With HSE06 + spin-orbit coupling, we obtain for holes in the valence band of trigonal GaGeAsS in #156 a maximum power factor per unit relaxation time (PF/τ) at 300 K of 6.0 ×10¹⁰ W/(m K² s), a maximum power factor per unit relaxation time (PF/τ) at 600 K of 15 ×10¹⁰ W/(m K² s) and a maximum power factor per unit relaxation time (PF/τ) at 900 K of 26 ×10¹⁰ W/(m K² s).